DFT results

## one strontium atom on free-standing monolayer 1H-WS2 with a vacancy of one tungsten and three of its sulfur neighbours (cut from the upper face), at the saddle point for penetration through the sheet
r2SCAN+rVV10 results
h above the central plane of the sheet: -0.55 Å
Sr Bader charge: 1.36 e
Hirshfeld spin population of Sr, N↑ − N↓: 0.00 μB
M_tot: 0.0 μB
d_min(Sr–S): 2.69 Å
d_min(Sr–W): 3.19 Å

## one tin atom on an unsupported 1H-phase MoTe2 monolayer with one tellurium vacancy on the upper side, adsorption minimum, atom coming from beneath the sheet
r2SCAN+rVV10 results
remark: this method missed its lab check
h above the central plane of the sheet: -3.50 Å

## Hf/1T-TiS2 monolayer with one upper-face S monovacancy (one Hf atom, no substrate), adsorbed from above
r2SCAN+rVV10 results
remark: this method missed its lab check; the atom pulls one of the sheet's from its place
h above the central plane of the sheet: 2.28 Å